Computed values

Crystal; Space group; System; measured; Theory; Result
Zr4BN; Imma; neutral B vacancy; -; DFT-r2SCAN; change of the net moment by a vacancy 0.00 μB
alpha-ThSi2-type lanthanum disilicide; I4_1/amd; compare: mixture; formation enthalpy = -44.4 kcal/mol (298 K); RPBE; "volume in RPBE 22.27 Å³ per atom; formation energy in RPBE -0.639 eV per atom"
Cu3Cd2Zn2GaAl2Te8Se2; C2; -; -; DFT-r2SCAN; "density 5.51 g/cm³; energy above competing phases 32 meV/atom; cohesive energy 3.00 eV/atom"
dhcp La; P63/mmc; -; -; r2SCAN+rVV10; "magnetisation 0.00 T; size of the spin polarisation at Fermi level 0.00 %"
ScZrNbSi3O12; I4_1md; -; -; r2SCAN0; "calculated least direct gap 5.58 eV; calculated band gap with spin-orbit coupling 5.37 eV; density 4.48 g/cm³; energy above competing phases 46 meV/atom"
Mn23V2O50; R-3; -; -; r2SCAN+U+rVV10; formation energy -1.8 eV/atom
RhIr3P2; I41md; (100) surface; -; DFT-r2SCAN; surface energy 2.0 J/m2
Na2Ni3Ge5(010) surface; Ibam; -; -; DFT-r2SCAN; adsorption energy of whole H2O in r2SCAN -0.52 eV